First-principles data

## orthorhombic Co2TaTiSi2 [Amm2], (010) in-plane biaxial strain of -2.4%
DFT (r2SCAN) results
average volume per atom: 12.8 Å^3/atom

## Sc2In2BN5 [R3m]
hybrid DFT (HSE06) results
calculated Eg^dir: 2.768 eV

## orthorhombic ZnCd2CaO4 [Imma]
DFT (PBEsol) results
average volume per atom: 12.3 Å^3/atom

## B19 PdTi
SevenNet-l3i5 (machine-learned potential) results
lowest Γ-point phonon frequency excluding acoustic modes (imaginary reported as negative): 67.84 cm^-1